## Ga6N5As (No. 8)
PET-OMat-S (machine-learned potential) results
volume: 13.3 Å³ per atom

## Sn4S2TeSe (No. 6), at 1.5 GPa
GGA-PBEsol results
volume: 25.4 Å³ per atom

## HfVO4 (No. 119)
SevenNet-l3i5 (machine-learned potential) results
volume: 12.8 Å³ per atom

## KNaH4N2 (No. 6)
LDA results
volume: 10.7 Å³ per atom